Calculated properties

Formula & System & Theory & Remark & Length of the shortest iridium–iridium bond [angstrom] & Longest Ir–Ir bond [angstrom] & Surface–adsorbate Ir–Cl bond length [angstrom] \\
\hline
Ir(111) with a quarter monolayer of O adsorbed at fcc hollows in a (2×2) pattern & surface Ir atom (bonded to 9 Ir, and to Cl of the adsorbate; 1.2 Å below the adsorbate-free surface's top heavy atom; one of 2 alike) beside reacted NbCl5 (split into Cl4Nb (on Ir and O) and Cl (on Ir)), coverage 0.98 per nm² & r2SCAN+rVV10 & other products may be lower & 2.67 & 2.76 & 2.29 \\